Computed values

α-AlTmB4 was studied in DFT-r2SCAN, where its imaginary part of the interband dielectric function at 3 eV equals 11 and its imaginary part of the interband dielectric function at 5 eV equals 9.1. Within r2SCAN+rVV10, AuLa5Te4 in I4/m is found to have a total DOS at the Fermi energy calculated with SOC of 0.43 per eV per atom. Within r2SCAN+rVV10, InSbTe3 in P2_1/m is found to have an elastic constant C11 of 59.8 GPa, an elastic constant C12 of 26.8 GPa, an elastic constant C13 of 15.8 GPa, an elastic constant C22 of 67.4 GPa, an elastic constant C23 of 18.2 GPa and an elastic constant C33 of 36.8 GPa. Within r2SCAN+rVV10, Ag3CeBr2Cl6 in C2/m is found to have a reflectance (λ = 450 nm) of 10 %, a reflectance (λ = 550 nm) of 10 %, a reflectance (λ = 633 nm) of 11 % and a reflectance (λ = 650 nm) of 11 %. Within DFT-r2SCAN, Cr2Gd2C3 in C2/m is found to have a fractional change in magnetic moment per fractional change in volume of 0.69 and a B of 147 GPa. PtY8Se3S4 in R-3m was studied in DFT-r2SCAN, where its DOS at the Fermi level equals 0.37 per eV per atom. CoFeLaB2 in I-4m2 was studied in DFT-r2SCAN, where its real part of the dielectric constant at a wavelength of 633 nm equals 2.1 and its imaginary part of the relative permittivity at 633 nm equals 17. Within GW (G0W0 from r2SCAN), AuAgBa4O6 in Cmcm is found to have a computed Eg^dir of 3.63 eV, a Z_VBM of 0.75, a QP weight at the CBM of 0.77, a computed Eg^SOC of 3.33 eV and a computed Eg^dir (with SOC) of 3.64 eV. Ni2Fe3W(PO4)6 in R3 was studied in r2SCAN+U, where its W-site Vzz equals -34.3 ×10²¹ V/m² and its EFG asymmetry parameter η at the W site equals 0.00. Within DFT-r2SCAN, Sn4Ga2Ca3 in C2/m is found to have a Ga-site Vzz of 4.16 ×10²¹ V/m², an EFG asymmetry parameter η at the Ga site of 0.22, a magnitude of e²qQ/h at the Ga site of 17.2 MHz and a highest ν_NQR(Ga) of 8.67 MHz. Within DFT-r2SCAN, CoFe2Cr in P4/mmm is found to have a μ0M of 0.70 T and a spin polarization ratio at the Fermi level of -89 %. Sn2In3Mg3 in Pmmm was studied in DFT-r2SCAN, where its compression modulus equals 47 GPa.